Formula  Case  Method  Remark  Shift of the electron barrier (doped less clean) [eV]
substitutional Be on the Ga site at the Pd(001)/GaAs(001) interface  1.56×10¹⁴ cm⁻²  hybrid DFT (HSE06)  a nearly equal site gives another shift; a coarse k-mesh; a lone dopant may differ; an idealized interface; the same calculation in r2SCAN failed its lab check on Si and Ge  0.01
B in place of Si at the interface of TiSi(111) on Si(001)  1.12×10¹⁴ per cm²  DFT (r2SCAN)  an idealized interface; this method failed its lab check  0.04